Simulation summary

Formula  Space group  Case  Functional  Result
ordered Cd0.5Zn0.5S  Pna2_1  -  r²SCAN  magnetization M 0.00 μB per atom
U2KO6  P4_2/mmc  -  r2SCAN+U  formation energy -3.17 eV atom⁻¹
GaBeY  P-6m2  NSP calculation  r²SCAN  ρ_calc 5.05 g/cm³; cohesion energy 4.07 eV atom⁻¹; density of states at the Fermi level 0.534 per eV per atom
ZrScF6  Fm-3m  -  PBE  magnetization M 0.12 μB per atom